We ran DFT (r2SCAN) on trigonal AlPtLaO6 (P312) (at a temperature of 600 K) and found that its frequency at 50% cumulative lattice thermal conductivity is 61 cm⁻¹ and its frequency at 90% cumulative lattice thermal conductivity is 195 cm⁻¹.
When KAsSe2 (Cc) is calculated with r2SCAN+rVV10 and r2SCAN, the mean longitudinal optical phonon energy is 18 meV.